Computed values

formula, system, method, remark, result
clean Mo(110), "reaction [C4H11O3Si]H* + MoO2Cl2 → [C4H11O3Si]MoO2Cl* + HCl at a full inhibitor layer of butyltrihydroxysilane (bound by Si(nBu)(OH)3 → SiC4H11O3* + ½ H2; 5.2 per nm²), supercell area of 1.54 nm²", rev-vdW-DF2//r2SCAN+rVV10, not checked against measurements; the reference layer relaxed to a lower form, ΔE_rxn (separated reactants → separated products) 0.30 eV
"Si0.5Ge0.5(100) with Si-OH and Ge-H on every dimer, zigzagging between the two sides of the row", "inhibitor layer of butanethiol (bound by BuSH → C4H9S* + H*, opening a bond of the surface), surface cell area 1.22 nm², 0.8 molecules nm⁻²", r2SCAN+rVV10, this layer may not form, "mean S–Si bond distance between adsorbate and surface 2.13 Å; mean charge of a molecule's largest adsorbed fragment from Bader analysis -0.71 e; supercell dipole moment change from the uninhibited surface, positive when the positive end points to the vacuum 0.16 e Å"
"amorphous Ta2O5 surface with 4.7 OH per nm², after Mo(C6H6)2 adsorption via H transfer from O-H* to a C6H6 ligand, giving O-Mo(C6H6)(C6H6·H)*", "reaction Mo(C6H6)(C6H6·H)* + H2 → MoH(C6H6)* + C6H6·H2, surface cell area 1.27 nm², p = 10 Pa", transition-state theory on HSE06-D3(BJ)//r2SCAN+rVV10, not checked against measurements; one patch of a glass that a learned potential made; the slab has a lower form; with estimated vibrations, "Arrhenius activation energy of the gaseous product's desorption step, 250 °C 2.01 eV; common logarithm of k_des in s⁻¹ for the volatile product at 250 °C -0.6"
bare TiN(100) surface, "reaction MoCl5 → MoCl4* + Cl* at a full inhibitor layer of p-toluidine (bound by toluidine → C7H8N* + ½ H2; 5.6 per nm²), surface cell area 1.78 nm², p = 10 Pa", transition-state theory on rev-vdW-DF2//r2SCAN+rVV10, "not checked against measurements; from a constrained structure, not a true saddle; the adsorbed precursor is ionized, so this holds only at about one per cell; the final products' energy is unknown; the top may be a constrained point on the way into the layer; with estimated vibrations", "log10(net TOF / s⁻¹) at 250 °C, without competing reactions -62.6; log10(net TOF / s⁻¹) at 400 °C, without competing reactions -49.2; log10(net TOF / s⁻¹) at 550 °C, without competing reactions -40.6"
a-Al2O3 surface covered with fluorine at 7.2 atoms/nm², "reaction Hf(NEtMe)4 → Hf(NEtMe)3* + NEtMe* (Hf(NEtMe)4 = tetrakis(ethylmethylamido)hafnium), supercell area of 2.22 nm²", rev-vdW-DF2//r2SCAN+rVV10, r2SCAN+rVV10 missed its lab check on barriers; one patch of a glass that a learned potential made; the slab has a lower form, transition-state energy relative to the separated reactants -1.81 eV
bare cubic-phase TaN(100) with a distortion, "reaction C4H10O3P* + H2O → BuPO3H2 + OH* at a full inhibitor layer of butylphosphonic acid (bound by BuPO3H2 → PC4H10O3* + ½ H2; 5.2 per nm²), surface cell area 1.54 nm², p = 10 Pa", transition-state theory on r2SCAN+rVV10, this method missed its lab check on layers' densities and losses; other bonds change too; the ideal slab's distortion is peculiar to this cell; the reference surface relaxed to a lower form, log10(k_−1/s⁻¹) for the reverse step at 250 °C 10.9
clean W(110), "MoCl5 adsorbed on a full inhibitor layer of benzoic acid (bound by PhCOOH → C7H5O2* + ½ H2; 2.0 per nm²), surface cell area 1.48 nm², p = 10 Pa", transition-state theory on optB88-vdW//r2SCAN+rVV10, "not checked against measurements; the inhibitors move aside, over an unknown barrier; with estimated vibrations", "log10 of the fractional coverage of physisorbed or chemisorbed intact molecules in equilibrium with the gas at 400 °C, not counting reactions -2.5"
bare (100)-oriented Ge surface reconstructed into a p(2×2) pattern of tilted dimers, "reaction PH2(tBu) → PH2* + tBu* (PH2(tBu) = (tert-butyl)phosphine), supercell area of 1.28 nm²", rev-vdW-DF2//r2SCAN+rVV10, "r2SCAN+rVV10 missed its lab check on barriers; a higher saddle may lie on the way; a lower path may exist; a structure isn't fully relaxed; an approximate top, which may be no true saddle", ΔE‡ (from the adsorbed state) 1.93 eV; transition-state energy relative to the separated reactants 0.66 eV
hydroxylated hexagonal La2O3(0001) (10.0 OH/nm²), "reaction Ru(tmm)(CO)3 → Ru(tmm)(CO)2* + CO (Ru(tmm)(CO)3 = tricarbonyl(trimethylenemethane)ruthenium) at a full inhibitor layer of butanethiol (bound by BuSH + OH* → C4H9S* + H2O; 5.8 per nm²), surface cell area 1.20 nm², p = 10 Pa", transition-state theory on optB88-vdW//r2SCAN+rVV10, "not checked against measurements; from a constrained structure, not a true saddle; the final products' energy is unknown; the slab has a lower form; the surface has many forms, and lower ones may exist; with estimated vibrations", "log10(net TOF / s⁻¹) at 150 °C, without competing reactions -96.3; log10(net TOF / s⁻¹) at 250 °C, without competing reactions -78.2; log10(net TOF / s⁻¹) at 350 °C, without competing reactions -65.8"
methylated amorphous SiO2 with 2.8 Si-CH3/nm² and 1.4 OH/nm² (model of SiOCH), "reaction O-H* + Si(NCO)4 → O-Si(NCO)3* + HNCO, surface cell area 1.45 nm², p = 10 Pa", transition-state theory on optB88-vdW//r2SCAN+rVV10, not checked against measurements; one patch of a glass that a learned potential made; the slab may have a lower form, "Arrhenius activation energy of the gaseous product's desorption step, 250 °C 0.46 eV; common logarithm of k_des in s⁻¹ for the volatile product at 250 °C 10.9"
amorphous HfO2 with 6.7 OH per nm², "reaction O-H* + ZnEt2 → O-ZnEt* + C2H6 (ZnEt2 = diethylzinc) at a full inhibitor layer of (dimethylamino)trimethylsilane (bound by SiMe3(NMe2) + H* → SiC3H9* + C2H7N; 2.5 per nm²), less one molecule per cell,, 1.19 nm² cell, gas at 10 Pa", transition-state theory on optB88-vdW//r2SCAN+rVV10, not checked against measurements; one patch of a glass that a learned potential made; with estimated vibrations, "log10(net TOF / s⁻¹) at 150 °C, without competing reactions 4.4; log10(net TOF / s⁻¹) at 250 °C, without competing reactions 4.3; log10(net TOF / s⁻¹) at 350 °C, without competing reactions 4.2"
w-CoO(0001) with a bridging OH density of 5.7 × 10¹⁴ cm⁻² (Co native oxide model), "MoO2Cl2 adsorbed on a full inhibitor layer of acetylacetone (enol) (bound by Hacac + OH* → C5H7O2* + H2O; 2.8 per nm²), less one molecule per cell,, supercell area of 1.40 nm²", transition-state theory on r2SCAN+rVV10, not checked against measurements; with estimated vibrations, molecular desorption activation energy from the local Arrhenius slope at 400 °C 3.14 eV; log10(ν_des / s⁻¹) for desorption of the intact molecule at 400 °C 17.7; log10 k_des (k_des in s⁻¹) for desorption of the intact molecule at 250 °C -12.6; log10 k_des (k_des in s⁻¹) for desorption of the intact molecule at 400 °C -5.8; log10 k_des (k_des in s⁻¹) for desorption of the intact molecule at 550 °C -1.5
hydroxylated rutile-type SnO2(110) with 4.7 μ1-OH and 4.7 μ2-OH per nm², "reaction O-H* + MoCl5 → O-MoCl4* + HCl at a full inhibitor layer of (dimethylamino)trimethylsilane (bound by SiMe3(NMe2) + H* → SiC3H9* + C2H7N; 2.3 per nm²), less one molecule per cell,, surface cell area 1.29 nm², p = 10 Pa", transition-state theory on HSE06-D3(BJ)//r2SCAN+rVV10, not checked against measurements; sensitive to the slab's thickness; with estimated vibrations, Arrhenius activation energy referenced to the adsorbed state at 400 °C 0.85 eV; log10 of the rate constant from the adsorbed state in s⁻¹ at 400 °C 6.9; log10(k_−1/s⁻¹) for the reverse step at 400 °C 3.9; common logarithm of k_des in s⁻¹ for the volatile product at 400 °C 13.1; lg of the reactive collision probability at the surface at 400 °C 0.0
bare tetragonal W2N(001) (β-Mo2N structure type), "reaction Ru(EtCp)2 → C14H17Ru* + H* (by C-H scission, on the surface's metal atoms; Ru(EtCp)2 = bis(ethylcyclopentadienyl)ruthenium) at a full inhibitor layer of (dimethylamino)trimethylsilane (bound by SiMe3(NMe2) → SiC5H14N* + ½ H2; 2.0 per nm²), surface cell area 1.46 nm², p = 10 Pa", transition-state theory on optB88-vdW//r2SCAN+rVV10, not checked against measurements; its electronic state is in doubt; the slab has a lower form; the top may be a constrained point on the way into the layer; with estimated vibrations, Arrhenius activation energy referenced to the adsorbed state at 250 °C 1.49 eV; log10 of the rate constant from the adsorbed state in s⁻¹ at 250 °C -2.6; log10(k_−1/s⁻¹) for the reverse step at 250 °C 9.3; lg of the reactive collision probability at the surface at 250 °C -9.9
disordered RuO2 adlayer on Ru(0001) with surface OH coverage of 3.8 per nm² (model of native RuOx on Ru), "reaction O-H* + RuCp2 → O-Ru(C5H5)* + CpH (RuCp2 = bis(cyclopentadienyl)ruthenium), surface cell area 1.57 nm², p = 10 Pa", transition-state theory on rev-vdW-DF2//r2SCAN+rVV10, this method missed its lab check on sticking probabilities; its electronic state is in doubt; one patch of a glass that a learned potential made, Arrhenius activation energy referenced to the adsorbed state at 250 °C 1.40 eV; log10 of the rate constant from the adsorbed state in s⁻¹ at 250 °C -0.4; log10(k_−1/s⁻¹) for the reverse step at 250 °C 5.6; lg of the reactive collision probability at the surface at 250 °C -9.6
Ru(0001) surface covered by a quarter monolayer of oxygen on hcp sites in a (2×2) pattern, "reaction MoCl5 → MoCl4* + Cl*, surface cell area 1.01 nm², p = 10 Pa", transition-state theory on rev-vdW-DF2//r2SCAN+rVV10, this method missed its lab check on sticking probabilities, "log10(net TOF / s⁻¹) at 150 °C, without competing reactions 4.1; log10(net TOF / s⁻¹) at 250 °C, without competing reactions 3.9; log10(net TOF / s⁻¹) at 350 °C, without competing reactions 3.5; log10(net TOF / s⁻¹) at 450 °C, without competing reactions 3.1"
clean Co(0001), "bis(cyclopentadienyl)ruthenium adsorbed, supercell area of 0.84 nm²", r2SCAN+rVV10, crowded by its periodic images; the adsorbed molecule has a nearly broken bond, non-dissociative adsorption energy (negative if bound) -1.51 eV
product state of O-H* + MoO2(acac)2 → O-MoO2(acac)* + Hacac on a-TiO2 at 4.1 OH nm⁻², "reaction MoO2(acac)* + H2 → MoHO(OH)(acac)*, supercell area of 1.46 nm²", r2SCAN+rVV10, one patch of a glass that a learned potential made; the precursor's own reaction is doubtful, "d_TS(H–O) of the bond formed in the reaction 1.23 Å; d_TS(Mo–H) of the bond formed in the reaction 1.91 Å; H-H separation in the transition state, bond broken in the reaction 1.01 Å; lower bound on the saddle-point imaginary frequency 1397 cm-1"
clean Rh(111), "reaction Ru(EtCp)2 → C14H17Ru* + H* (by C-H scission; Ru(EtCp)2 = bis(ethylcyclopentadienyl)ruthenium) at a full inhibitor layer of aniline (bound by aniline → C6H6N* + ½ H2; 3.0 per nm²), surface cell area 0.99 nm², p = 10 Pa", transition-state theory on r2SCAN+rVV10, not checked against measurements; crowded by its periodic images; r2SCAN+rVV10's magnetism here may be an artefact; with estimated vibrations, Arrhenius activation energy referenced to the adsorbed state at 250 °C 1.72 eV; base-10 logarithm of the Arrhenius A factor for reaction from the adsorbed precursor state in s⁻¹ at 250 °C 13.0; log10 of the rate constant from the adsorbed state in s⁻¹ at 250 °C -3.5
Si(110) at 1 ML H coverage (one H on every top-layer Si), "reaction Si-H* + Hf(NEtMe)4 → Si-Hf(NEtMe)3* + HNEtMe (Hf(NEtMe)4 = tetrakis(ethylmethylamido)hafnium), surface cell area 1.25 nm², p = 10 Pa", transition-state theory on rev-vdW-DF2//r2SCAN+rVV10, this method missed its lab check on sticking probabilities; a higher saddle may lie on the way; crowded by its periodic images, Arrhenius activation energy referenced to the adsorbed state at 250 °C 0.72 eV; log10 of the rate constant from the adsorbed state in s⁻¹ at 250 °C 5.4
clean Cu(111), "reaction SiMe2Cl2 → SiC2H6Cl* + Cl* (SiMe2Cl2 = dichlorodimethylsilane), surface cell area 0.88 nm², p = 10 Pa", transition-state theory on rev-vdW-DF2//r2SCAN+rVV10, this method missed its lab check on sticking probabilities, "Arrhenius activation energy referenced to the adsorbed state at 250 °C 0.90 eV; log10 of the rate constant from the adsorbed state in s⁻¹ at 250 °C 3.8; log10(k_−1/s⁻¹) for the reverse step at 250 °C 0.8; log10(forward TOF / s⁻¹) at 250 °C, without the back reaction -5.0"
Cu2O(100) slab with 5.6 bridge-bonded OH per nm² (native Cu oxide model), "reaction O-H* + HfCl4 → O-HfCl3* + HCl at a full inhibitor layer of 3-hexyne (bound by hexyne + H* → C6H11*; 2.8 per nm²), supercell area of 1.43 nm²", rev-vdW-DF2//r2SCAN+rVV10, not checked against measurements, ΔE_rxn (separated reactants → separated products) -0.40 eV
hydroxylated m-ZrO2(-111) surface (4.5 bridging OH/nm²), "reaction O-H* + MoO2Cl2 → O-MoO2Cl* + HCl at a full inhibitor layer of butanethiol (bound by BuSH + OH* → C4H9S* + H2O; 3.0 per nm²), supercell area of 1.33 nm²", r2SCAN+rVV10, "not checked against measurements; from a constrained structure, not a true saddle; the products lie above the transition state", "transition-state energy relative to the separated reactants -0.97 eV; increase in TS energy caused by the inhibitor, relative to the uninhibited surface, each at its best site 1.20 eV"
clean Pt(111), "reaction Ru(EtCp)(dmpd) → Ru(EtCp)* + dmpd* (Ru(EtCp)(dmpd) = (2,4-dimethylpentadienyl)(ethylcyclopentadienyl)ruthenium), surface cell area 1.07 nm², p = 10 Pa", transition-state theory on optB88-vdW//r2SCAN+rVV10, r2SCAN+rVV10 missed its lab check on sticking probabilities; a higher saddle may lie on the way; crowded by its periodic images; its electronic state is in doubt; the adsorbed molecule has a nearly broken bond; the saddle may be that of another motion; with estimated vibrations, "log10(net TOF / s⁻¹) at 150 °C, without competing reactions 0.1; log10(net TOF / s⁻¹) at 250 °C, without competing reactions 2.7; log10(net TOF / s⁻¹) at 350 °C, without competing reactions 3.2; log10(net TOF / s⁻¹) at 450 °C, without competing reactions 2.9"